Simulation summary

compound  symmetry  functional  net moment [μB per atom]
Ta$_9$As  P4/nmm, no. 129  r2SCAN+rVV10  0.00